Calculated properties

Q: What does r²SCAN give for rhodium replacing hafnium in monoclinic hafnium oxide (in the q = -1 charge state) (remark: such values missed their lab check, which had only other elements; the frozen core may make Hf's shifts 10 to 20% too large)?
A: The initial-state Hf 4f core-level shift ΔEB with respect to the perfect crystal for the atom at 3.1 Å from the defect centre is -0.18 eV, the initial-state Hf 4f core-level shift (CLS) in binding energy vs. pristine bulk, mean over 2 atoms 3.3 Å from the defect centre is -0.16 eV, the initial-state Hf 4f core-level shift ΔEB with respect to the perfect crystal for the atom at 3.4 Å from the defect centre is -0.22 eV, the Hf 4f binding energy shift from the defect-free crystal in the initial-state approximation, for one atom 3.6 Å from the defect centre (lower value of 2 site types at this distance) is -0.39 eV, the initial-state Hf 4f core-level binding energy shift relative to the pristine crystal for an atom 3.6 Å from the defect center (higher value of 2 inequivalent site types at that distance) is -0.31 eV and the initial-state Hf 4f core-level shift ΔEB with respect to the perfect crystal for the atom at 3.8 Å from the defect centre is -0.39 eV.